Calculated properties

Compound & System & Method & Remark & Segregation energy of Lu from the film's middle, negative if favorable [eV per Lu] \\
\hline
m-HfO$_2$ (001) slab in vacuum (P21/c, 6 cation layers) & 2×1 cell, bare, 2 Lu_Hf + 1 V_O per 53 Å² cell, dopants in the second cation layer & r2SCAN+rVV10 & this method missed its lab check; includes a move of the O vacancy to the surface & -0.500 \\